Calculated properties

With DFT (PBE), we obtain for tetragonal lanthanum aluminium oxide (LaAlO$_3$) in I4/mcm, no. 140 ([001] axis strained uniaxially by +1.5%) (remark: without LO-TO splitting) a highest Γ-point phonon frequency of 721 cm^-1.
Calculations on tetragonal Cu$_3$Fe$_3$Sb$_2$ in P$\bar{4}$m2, no. 115 with MACE-MPA-0 (machine-learned potential) yield a formation energy per atom of 0.2 eV per atom.
Calculations on tetragonal Na$_3$K$_2$Br$_5$ in I4/mmm, no. 139 (same cell size and shape as K$_2$Na$_3$Cl$_5$) with DFT (PBEsol) yield an average nearest-neighbor distance ⟨d$_{NN}$⟩ of 2.830 Å and an average distance from the Br site to its 6 nearest neighbors of 2.954 Å.
Calculations on tetragonal Ga$_2$NaKTe$_4$ in I422, no. 97 ([110] axis strained uniaxially by -1%) with MACE-MPA-0 (machine-learned potential) yield a lowest q = 0 optical phonon frequency ν$_{opt}$ (minus sign if imaginary) of 30.34 cm^-1.